First-principles data

tetragonal BiBeO2F [P4mm, no. 99] by DFT-HSE06 => theoretical band gap 4.2 eV
In(NH3)2F3 [C2/m] by HSE06+D3 => theoretical band gap 6.2 eV
monoclinic TlC2O2 [C2/m, no. 12] by DFT-HSE06 => theoretical band gap 2.8 eV
cubic ZrHgCd [F-43m, no. 216] by DFT-r2SCAN => theoretical band gap 0.2 eV